When interstitial Al (Al_i) in Al2S3 [#141] is calculated with DD-RSH-CAM, the transition level above valence band (+3/+1) is 2.26 eV and the transition level below conduction band (+3/+1) is 0.81 eV. We ran HSE06 on a LaP2(110) slab [#9] (half a layer of P termination above P and LaP, from the bulk band edges) and found that its electron affinity is 3.54 eV.